DFT results

At the DFT (r2SCAN) level, Ru (ruthenium metal) (space group Fm-3m) (under a constant hydrostatic tension of 2 GPa, in tension along [100], other stresses relaxed, stress and strain counted from the hydrostatic state) shows a stiffness of the softest long-wavelength acoustic mode at a tensile strain of 5% of 120.8 GPa. According to DFT (r2SCAN), RuSi (ruthenium monosilicide) (space group Pm-3m) (under a constant hydrostatic pressure of 8 GPa, in shear on (110) along [001], other stresses relaxed, stress and strain counted from the hydrostatic state) (remark: past the first instability in r2SCAN) has a ρv² of the slowest elastic wave under 14% shear strain of 73.6 GPa and a ρv² of the slowest elastic wave under 24.5% shear strain of 26.0 GPa. At the DFT (r2SCAN) level, NaCl (table salt) (space group Fm-3m) (in shear on (110) along [1-10], other stresses relaxed) shows a ρv² of the slowest elastic wave under 14% shear strain of 8.1 GPa. According to DFT (r2SCAN), Ag<sub>3</sub>Sn (space group Pmmn) (D0a structure, axes b < c < a, in shear on (010) along [100], other stresses relaxed) has a ρv² of the slowest elastic wave under 10.5% shear strain of 5.6 GPa.